TM run on Al3AsN2 in I-4m2, +1.5% equibiaxial strain in (001), other strain components zero finished: electronic DOS in a window of about ±0.2 eV centered on the Fermi energy = 0.066 states/eV per atom, strain energy = 5.738 meV atom⁻¹, mean in-plane stress (negative in compression) = 4.563 GPa
WC run on C4MoSi2Ta in P3m1 finished: electronic DOS in a window of about ±0.2 eV centered on the Fermi energy = 0.405 states/eV per atom
DFT-PBEsol run on Au4Ti in I4/m, +0.5% [100] uniaxial strain finished: electronic DOS in a window of about ±0.2 eV centered on the Fermi energy = 0.673 states/eV per atom, strain energy = 0.092 meV atom⁻¹, uniaxial tensile stress (negative in compression) = 0.490 GPa
DFT (LDA) run on Al2Mn3Sn in Cmmm finished: electronic DOS in a window of about ±0.2 eV centered on the Fermi energy = 0.568 states/eV per atom, spin polarization P close to the Fermi level = -36.11 %, maximum local spin moment = 2.646 Bohr magnetons
DFT (r2SCAN) run on Fe2PdTi3 in P4/mmm, +2% equibiaxial strain in (001) finished: electronic DOS in a window of about ±0.2 eV centered on the Fermi energy = 0.681 states/eV per atom, strain energy = 8.267 meV atom⁻¹, mean in-plane stress (negative in compression) = 4.750 GPa
hybrid DFT (HSE06) run on discandium carbide in P-3m1, -2.25% equibiaxial strain in (0001) finished: electronic DOS in a window of about ±0.2 eV centered on the Fermi energy = 0.491 states/eV per atom, Fermi velocity averaged over the Fermi surface = 2.759 10⁵ m/s, strain energy = 15.53 meV atom⁻¹, mean in-plane stress (negative in compression) = -6.478 GPa
OFR2 run on Cu2SiSTe2 in I4mm (remark: doubtful) finished: electronic DOS in a window of about ±0.2 eV centered on the Fermi energy = 0.345 states/eV per atom
mBEEF run on W2C in P-31m finished: electronic DOS in a window of about ±0.2 eV centered on the Fermi energy = 0.542 states/eV per atom
SOGGA run on MnMoSe4 in C2/m finished: electronic DOS in a window of about ±0.2 eV centered on the Fermi energy = 0.647 states/eV per atom, spin polarization P close to the Fermi level = 8.61 %, maximum local spin moment = 2.539 Bohr magnetons
LAK run on NbSbTi2 in Ama2, -1.5% equibiaxial strain in (001) finished: electronic DOS in a window of about ±0.2 eV centered on the Fermi energy = 1.160 states/eV per atom
DFT-PBEsol run on Ga2In4LaPt in P4/mmm, +1.5% equibiaxial strain in (001) finished: electronic DOS in a window of about ±0.2 eV centered on the Fermi energy = 0.323 states/eV per atom, strain energy = 3.405 meV atom⁻¹, mean in-plane stress (negative in compression) = 1.590 GPa
WC run on Fe2MnNi5Pt2 in P4mm finished: electronic DOS in a window of about ±0.2 eV centered on the Fermi energy = 1.303 states/eV per atom, spin polarization P close to the Fermi level = -32.41 %, maximum local spin moment = 3.054 Bohr magnetons